DFT results

compound & system & method & remark & log10 of the equilibrium fractional coverage by the intact molecule, ignoring reactions (250 °C) \\
\hline
bare tungsten(110) & Mo(C6H6)2 adsorbed on a full inhibitor layer of aniline (bound by aniline → C6H6N* + ½ H2; 2.7 per nm²), 10 Pa gas pressure, 1.48 nm² cell & transition-state theory on r²SCAN+rVV10 & not checked against measurements; a structure isn't fully relaxed; with estimated vibrations & -5.6 \\
Cl-terminated monoclinic HfO$_{2}$($\bar{1}$11) (2.3 terminal and 6.9 bridging Cl nm⁻²) & methoxo(methyl)bis(methylcyclopentadienyl)hafnium adsorbed, 10 Pa gas pressure, 1.31 nm² cell & transition-state theory on HSE06-D3(BJ)//r²SCAN+rVV10 & not checked against measurements; includes the strain of a crowded layer & -6.5 \\
TiN(111), with a full layer of O in the places of the next N, and H on one O in three, carrying the product of O-H* + CoCp(CO)2 → O-Co(CO)2* + CpH & H2 adsorbed, 10 Pa gas pressure, 0.93 nm² cell & transition-state theory on rev-vdW-DF2//r²SCAN+rVV10 & not checked against measurements; includes a rearrangement of the surface; the precursor's own reaction is doubtful & -8.4 \\